{"compound": "perovskite polymorph of BaTiO3", "system": "(001) film clamped to the lattice of LaNiO3, space group P4mm", "method": "r²SCAN+rVV10", "remark": "not checked against measurements", "relative contribution of O orbitals to the VB edge": 1, "Ti weight at the conduction band minimum (CBM)": 0.97}
{"compound": "TiO2 (anatase, 16 f.u.) with Ti partially replaced by 2 La and 1 W", "system": "lowest arrangement found, stress-free, space group P1", "method": "r²SCAN+rVV10", "remark": "not checked against measurements", "relative contribution of O orbitals to the VB edge": 0.94, "relative contribution of Ti orbitals to the VB edge": 0.05, "Ti weight at the conduction band minimum (CBM)": 0.91, "O weight at the conduction band minimum (CBM)": 0.05}